First-principles data

| Formula | Space group | System | Method | Remark | Result |
|---|---|---|---|---|---|
| Sc5Pt4Li | P4/mmm | - | PBEsol | - | E_f -0.95 eV per atom |
| Ba2AsH | P4/nmm | - | PBEsol | - | min. optical phonon freq. at Γ (imag. as negative) 36.29 1/cm |
| CuGaSiSe4 | Aem2 | - | r2SCAN | - | volume per atom 23.4 Å³ per atom |
| Ta2In2C | R-3m | fixed Zr2In2C cell | v2-sregTM | - | density of states within about 0.2 eV of the Fermi energy 0.421 states/eV per atom |
| C8H12N4 | P-1 | at 1 GPa | PET-OMAD-S+D3(BJ) (machine-learned potential) | without LO-TO splitting | highest phonon wavenumber at q = 0 (without LO–TO splitting) 3084 1/cm |
| CrCo6Sn | P4/mmm | - | BLYP+SOC | - | density of states within about 0.2 eV of the Fermi energy 1.079 states/eV per atom; max. atomic spin moment m_s 0.001 Bohr magnetons |
| C20H8Cl4N2 | P21/c | under an applied pressure of 1 GPa | LDA | - | calculated smallest valence-to-conduction band gap at the same k-point 0.389 eV |
| Mg2In2O5 | P63/mmc | - | PBEsol | - | m_e* 0.24 m0 |